1. CuAl4 [I4/m]: PBEsol average volume per atom 15.1 Å3/atom
2. Bi2Sb2SeTe5 [C2/m]: SevenNet-0+D3(BJ) (machine-learned potential) modulus of rigidity (Hill average) 11.46 GPa, E<sub>VRH</sub> 31.34 GPa, Poisson's ratio ν<sub>H</sub> in the Hill approximation 0.367
3. InAl<sub>4</sub>ScN<sub>6</sub> [Cm]: PBE density 4.946 g/cm³, nearest-neighbor distance averaged over all atoms 2.075 Å, unit-cell edge length a 15.71 Å, unit-cell edge length b 3.026 Å, unit-cell parameter c 5.270 Å, interaxial angle β in the conventional cell 109.5 °
4. Sn<sub>6</sub>As<sub>3</sub>I<sub>2</sub>Cl [C2/m], neutral I on the As site (site 2 of 2), 36-atom simulation cell: r2SCAN average DOS within approximately ±0.4 eV of the Fermi level 0.193 states/eV per atom